Computed values

HZO (HfZrO4) [Pc, no. 7], Si incorporated on the Hf sublattice adjacent to Sc incorporated on the Hf sublattice, polar orthorhombic phase, Hf and Zr in alternate (001) planes, charge 0, spin 1/2, about C1 symmetry, nucleus: Sc with 7 O at 2.04 to 2.80 Å, part of the defect, 2.8 Å from the atom with the most spin
functional: r²SCAN on HSE06 geometries
remark: transition-metal guests' couplings missed their lab check; a lower, rearranged state exists
isotropic ⁴⁵Sc hyperfine coupling constant A_iso: -3.57 MHz
axial anisotropic part b of the scandium-45 hyperfine tensor (A∥ = a + 2b): 0.63 MHz